First-principles data

Task: estimate the PBEsol (partly with r2SCAN force constants) + T-matrix and Boltzmann transport result for V on C's site in 3C-SiC [F-43m] (charge +3, V relaxed off the site, like an interstitial beside a vacancy, no free-carrier scattering, 1e20 defects/cm³, 300 K, relaxation-time approximation) (remark: the same calculation in r2SCAN missed its lab check on dopants that give free carriers; the defect's scattering is probably a little low; may not be converged in the phonon mesh).
Answer: phonon frequency (below which 50% of the heat is carried) 1.8 THz and phonon mean free path (below which 50% of the heat is carried) 3100 nm